r²SCAN+rVV10 run on otherwise adsorbate-free Ge(001)-2×1 at −3.0% in-plane strain, reaction H* + H* → H2(g) (recombinative desorption) at neighbouring atoms of two dimers in one row (Ge-H and Ge-H), surface supercell of 2.41 nm² (remark: a state with two lone dangling bonds may have a lower, spin-polarized form) finished: zero-point correction to the reaction energy (to the separated products) = -0.13 eV
r²SCAN+rVV10 run on a-MgSiO3, reaction Mg-O + H2O → Mg-OH + H-O of one molecule with one Mg-O bond, at one 1.97 Å bond picked for a low transition state and for a low product, with the attacked Mg bonded to 4 O, and the leaving O to 1 Si and 2 Mg at angles of 91° and 141° to the bond (remark: a learned potential made the glass; other bonds change too; the attacked bond doesn't fully break) finished: zero-point correction to the reaction energy (from the free gas and the empty glass) = 0.12 eV
r²SCAN+rVV10 run on clean In2O3(111) slab with the bixbyite structure, ligand transfer O* + SiF4 → O-SiF3* + F*, which hands F to a top In atom (originally bonded to 5 O), cell area 1.78 nm² (remark: the ligand ends on another atom) finished: zero-point correction to the reaction energy (from the separated reactants to the product) = 0.01 eV
r²SCAN+rVV10 run on a-AlN, reaction Al-N + HCl → Al-Cl + H-N of one molecule with one Al-N bond, attack at the Al of one AlN4 unit, on a typical 1.9 Å bond whose leaving N is shared by 4 Al at 112°, 116° and 121° to it (remark: a learned potential made the glass; other bonds change too; the molecule falls apart with no barrier; the attacked bond doesn't fully break) finished: zero-point correction to the reaction energy (from the free gas and the empty glass) = 0.18 eV
r²SCAN+rVV10 run on otherwise H-terminated Si(110), reaction GeH3* + H* → GeH2* + H2(g) (elimination from an adsorbed fragment; the group's H leaves with the other site's H) at two bonded surface atoms (Si-GeH3 and Si-H), surface supercell of 1.25 nm² (remark: the path's product lies well above the lowest) finished: zero-point correction to the reaction energy (to the separated products) = -0.16 eV
r²SCAN+rVV10 run on hydrogenated amorphous SiCN with 21 atomic percent hydrogen (simulated as Si46N32C26H28), reaction Si-C + NH3 → Si-NH2 + H-C of one molecule with one Si-C bond, one representative site: d(Si–C) = 1.91 Å, attacked Si neighbors 2 N + 2 C, leaving C neighbors 4 Si, ∠Si–C–Si = 98°, 118°, 137° from this bond (remark: the glass is a bond-switching model; other bonds change too; this glass's gap and easiest reactions may be those of defects) finished: zero-point correction to the reaction energy (from the free gas and the empty glass) = 0.17 eV
r²SCAN+rVV10 run on bare Ir(111), etch step ClF3(g) → Cl (on 3 Ir) + 3 F (each on 1 Ir) (ClF3 breaking its Cl-F bond), 1.02 nm² cell finished: zero-point correction to the reaction energy (from the separated reactants to the product) = -0.01 eV
r²SCAN+rVV10 run on β-Si3N4(0001) with 6.0 NH2 and 6.0 NH per nm², reaction N-H* + WCl5 → N-WCl4* + HCl (first ligand exchange), 1.50 nm² cell (remark: other bonds change too) finished: zero-point correction to the reaction energy (from the separated reactants to the separated products) = -0.11 eV
r²SCAN+rVV10 run on m-ZrO2(-111), clean surface, etch step SF6(g) → F (on 1 Zr) + F (on 2 Zr) + SF4 (on 1 Zr), where the SF4 is held only through its F, with no bond from its S to the surface (SF6 breaking its S-F bond), cell area 1.33 nm² (remark: the path was followed in a higher electronic state) finished: zero-point correction to the reaction energy (from the separated reactants to the product) = -0.12 eV
r²SCAN+rVV10 run on clean Si(001)-2×1, strained by +3.0% in its plane, with its top layer of P, reaction 2 P (top layer) → P2(g) + a dimer vacancy (desorption of a group V dimer) at the two atoms of one dimer (bare P and bare P), surface supercell of 2.51 nm² (remark: for the first to leave a perfect terrace) finished: zero-point correction to the reaction energy (to the separated products) = -0.07 eV
r²SCAN+rVV10 run on otherwise H-terminated 4H-SiC(000-1) with bilayer steps, reaction Cl* + H* → HCl(g) (recombinative desorption) at two neighbouring atoms of a step's edge (Si-Cl and Si-H), surface supercell of 2.62 nm² finished: zero-point correction to the reaction energy (to the separated products) = -0.11 eV
r²SCAN+rVV10 run on H-passivated Si0.25Ge0.75(001)-2×1, except at the reaction site, reaction Ge2H6(g) → GeH3* + GeH3* (dissociative adsorption) at the two atoms of one dimer (bare Si and bare Si), surface supercell of 2.51 nm² (remark: one random arrangement of the alloy; other bonds change too; the product isn't quite the equation's) finished: zero-point correction to the reaction energy (from the separated reactants to the product) = -0.02 eV
r²SCAN+rVV10 run on Ge monolayer on Si(001)-(2×1), bare except at the reaction site, reaction SiHCl2* → SiCl2* + H* (decomposition of an adsorbed fragment; the group's H moves to a surface Ge atom that is two bonds from its site, and its Si atom bonds to a surface Ge atom that is three or more bonds from its site) at the two atoms of one dimer (Ge-SiHCl2 and Ge-H), surface supercell of 2.36 nm² (remark: a bare dimer is flat rather than buckled in some state) finished: zero-point correction to the reaction energy = -0.02 eV
r²SCAN+rVV10 run on amorphous Hf2Si2O5N2, reaction Hf-O + HF → Hf-F + H-O of one molecule with one Hf-O bond, at one 2.23 Å bond picked as typical, with the attacked Hf bonded to 3 O and 2 N, and the leaving O to 1 Si and 2 Hf at angles of 117° and 129° to the bond (remark: a learned potential made the glass; other bonds change too; the molecule falls apart with no barrier) finished: zero-point correction to the reaction energy (from the free gas and the empty glass) = 0.10 eV
r²SCAN+rVV10 run on Re(0001) with a terrace Cl coverage of 3.8 nm⁻², etch step *ReCl + *Cl → ReCl2(g) (the Re is an adatom, and takes Cl from the terrace), cell area 1.05 nm² (remark: the open-shell product is less sure) finished: zero-point correction to the reaction energy (to the separated products) = -0.03 eV
r²SCAN+rVV10 run on biaxially strained (+1.5%) clean Si(001)-(2×1), reaction Ga (adatom) + Si (top layer) → Ga (top layer) + Si (adatom) (an adatom's exchange into the top layer), surface supercell of 2.44 nm² (remark: a bare dimer is flat rather than buckled in some state; on this stretched face a flat dimer may be lower) finished: zero-point correction to the reaction energy = 0.00 eV
r²SCAN+rVV10 run on Ta(110) with a terrace Cl coverage of 3.3 nm⁻², etch step *TaCl3 + *Cl → TaCl4(g) (the Ta is an adatom, and takes Cl from the terrace), cell area 1.23 nm² (remark: the open-shell product is less sure) finished: zero-point correction to the reaction energy (to the separated products) = -0.03 eV
r²SCAN+rVV10 run on bare Ru(0001), etch step ClF3(g) → Cl (on 3 Ru) + F (on 2 Ru) + 2 F (each on 3 Ru) (ClF3 breaking its Cl-F bond), 1.01 nm² cell finished: zero-point correction to the reaction energy (from the separated reactants to the product) = -0.04 eV
r²SCAN+rVV10 run on clean GaN (10-10), reaction Al(CH3)3(g) → Al(CH3)2* + CH3* (dissociative adsorption; Al(CH3)2 goes to the N atom and CH3 to the Ga atom) at two bonded surface atoms (bare Ga and bare N), surface supercell of 1.32 nm² finished: zero-point correction to the reaction energy (from the separated reactants to the product) = 0.08 eV
r²SCAN+rVV10 run on a-Al2O3, reaction Al-O + H2S → Al-SH + H-O of one molecule with one Al-O bond, breaking one 1.88 Å bond picked so that both TS and product lie low in energy, where the target Al has 5 bonds to O and the outgoing O has 3 to Al, the breaking one meeting the others at 94° and 131° (remark: a learned potential made the glass; other bonds change too; the attacked bond doesn't fully break) finished: zero-point correction to the reaction energy (from the free gas and the empty glass) = 0.16 eV
r²SCAN+rVV10 run on BPSG with an atomic ratio B:P:Si = 3:2:14 (modeled as Si28B6P4O75), reaction P=O + H2O → P(OH)-OH of one molecule with one P=O bond, attack on P with 4 O ligands, at one double bond of length 1.45 Å selected for a low TS, its O attached to 1 P (remark: the glass is a bond-switching model) finished: zero-point correction to the reaction energy (from the free gas and the empty glass) = 0.16 eV
r²SCAN+rVV10 run on α-quartz SiO2(0001) slab at a geminal hydroxyl coverage of 9.7 OH/nm², etch step (*O)2SiF2 + Cl2(g) → (*O)SiClF2 + *OCl (Cl2 breaking the Si-O back bond), in-plane cell area of 1.44 nm² (remark: a ligand bridges two atoms, which the equation doesn't show) finished: zero-point correction to the reaction energy (from the separated reactants to the product) = 0.02 eV
r²SCAN+rVV10 run on clean a-InGaZnO4 slab, reaction BCl3 → BCl2* + Cl* (dissociative adsorption), simulation cell of area 1.16 nm² (remark: one patch of a glass that a learned potential made) finished: zero-point correction to the reaction energy (from the separated reactants to the product) = 0.04 eV
r²SCAN+rVV10 run on Nb(110) with a terrace Cl coverage of 3.3 nm⁻², etch step *NbCl2 + *Cl → NbCl3(g) (the Nb is an adatom, and takes Cl from the terrace), cell area 1.23 nm² (remark: the open-shell product is less sure) finished: zero-point correction to the reaction energy (to the separated products) = -0.05 eV
r²SCAN+rVV10 run on a-LaAlO3, reaction La-O + HF → La-F + H-O of one molecule with one La-O bond, for cleavage of one typical La–O bond of length 2.5 Å, La center bound to 6 O, departing O bound to 1 Al and 3 La, angles at O of 94°, 98° and 141° to the bond (remark: a learned potential made the glass; other bonds change too; the molecule falls apart with no barrier) finished: zero-point correction to the reaction energy (from the free gas and the empty glass) = 0.12 eV
r²SCAN+rVV10 run on hydroxylated monoclinic HfO2(-111) surface with terminal and bridging OH densities of 2.3 and 2.3 nm⁻², respectively, reaction O-Hf(NMe2)3* → O-HfH(NMe2)2* + MeN=CH2 (β-hydride elimination; following O-H* + Hf(NMe2)4 → O-Hf(NMe2)3* + HNMe2; the grafted Hf is bonded to two O of the surface), surface supercell of 1.31 nm² finished: zero-point correction to the reaction energy (to the separated products) = -0.22 eV
r²SCAN+rVV10 run on bare Pd(111), etch step ClF3(g) → ClF2 (on 3 Pd) + F (on 3 Pd) (ClF3 breaking its Cl-F bond), 1.05 nm² cell (remark: r2SCAN+rVV10's magnetism here may be an artefact) finished: zero-point correction to the reaction energy (from the separated reactants to the product) = -0.03 eV
r²SCAN+rVV10 run on bare TiN(100), etch step HBr(g) → Br (on 1 Ti) + H (on 1 N) (HBr splitting its H-Br bond, starting over Ti and N), 1.16 nm² cell (remark: its electronic state is in doubt) finished: zero-point correction to the reaction energy (from the separated reactants to the product) = 0.12 eV
r²SCAN+rVV10 run on W(110) with a terrace F coverage of 0.9 nm⁻², etch step *WO + *F → WOF(g) (the W is an adatom, and takes F from the terrace), cell area 1.13 nm² (remark: the open-shell product is less sure) finished: zero-point correction to the reaction energy (to the separated products) = -0.05 eV
r²SCAN+rVV10 run on sp²-hybridized amorphous BN, reaction B-N + NH3 → B-NH2 + H-N of one molecule with one B-N bond, a single typical 1.47 Å bond between the attacked B (bound to 3 N) and the leaving N (bound to 3 B, angles to the bond 110° and 122°) (remark: the glass is a bond-switching model; other bonds change too; the attacked bond doesn't fully break) finished: zero-point correction to the reaction energy (from the free gas and the empty glass) = 0.16 eV
r²SCAN+rVV10 run on a-Y2Si2O7, reaction Y-O + HF → Y-F + H-O of one molecule with one Y-O bond, one representative scissile bond (2.19 Å), attacked Y centre bound to 7 O, leaving-group O bound to 1 Si and 2 Y at 97° and 123° to the scissile bond (remark: a learned potential made the glass; other bonds change too; the molecule falls apart with no barrier; the attacked bond doesn't fully break) finished: zero-point correction to the reaction energy (from the free gas and the empty glass) = 0.12 eV
r²SCAN+rVV10 run on Mo(110) with a terrace F coverage of 3.6 nm⁻², etch step *MoO2F + *F → MoO2F2(g) (the Mo is an adatom, and takes F from the terrace), cell area 1.12 nm² (remark: the initial surface has a lower form) finished: zero-point correction to the reaction energy (to the separated products) = 0.03 eV